rhombohedral NiMnF6 (#148), at 600 K | r2SCAN+U | frequency below which phonons contribute 50% of κL 71 1/cm | frequency below which phonons contribute 90% of κL 175 1/cm
trigonal NaLi2AcBi2 (#164), at 600 K | r2SCAN+rVV10 | frequency below which phonons contribute 50% of κL 36 1/cm | frequency below which phonons contribute 90% of κL 62 1/cm